Simulation summary

1. β-Ga2O3 (#12), O_i–O_i complex, charge -2, atom: O with 1 O at 1.43 Å and 2 Ga at 1.89 to 2.10 Å, part of the defect: HSE06 ΔSCF on r2SCAN geometries (remark: such values missed their lab check) O 1s XPS chemical shift vs. the mean of all oxygen sites in the defect-free crystal 0.44 eV